* Zr3Ca2O8 in C2/m, monoclinic, Ce_Ca defect: r2SCAN with HSE06 band edges (remark: further charges may be stable) emission linewidth at 300 K for hole capture by the +1 charge state 0.64 eV